{"formula": "InGa3Al2N6", "sg": "Cm, No. 8", "xc": "PBE", "effective mass of electrons [mₑ]": 0.18}
{"formula": "ZrGe3Si2N8", "sg": "Pm", "xc": "PBEsol", "mean distance d_avg of the 4 nearest atoms from the Zr site [Å]": 2.007}